Computed values

crystal, method, remark, minimum energy thermochemically required for the reaction at 0 K [eV]
gas-phase ion-pair formation e⁻ + Mo(CO)2(PMe3) → Mo(CO)(PMe3)⁻ + CO⁺ + e⁻, ωB97M-V//ωB97X-D3(BJ), not checked against measurements; a ground state's spin is unsure; spin-contaminated, 16.05